DFT results

According to r2SCAN + spin-orbit coupling, Ca2AgTaO6 in P21/m (remark: The undoped crystal's own electrons and holes change the coefficient by 10 μV/K or more up to 10¹⁸ per cm³ at 600 K and up to 10¹⁹ at 900 K, and the second set's often at heavier doping and lower temperature too. Those values, of which some even have their sign reversed, hang on the gap, and on giving electrons and holes the same relaxation time. r2SCAN usually makes a gap too narrow. HSE06 gives these bands a gap of 1.67 eV) has an intrinsic carrier density at 600 K of 1.5e+17 cm^-3 and an intrinsic carrier density at 900 K of 4.6e+18 cm^-3. According to r2SCAN + spin-orbit coupling, CdZnSeS in P3m1, no. 156 has an intrinsic carrier density at 900 K of 1.1e+15 cm^-3.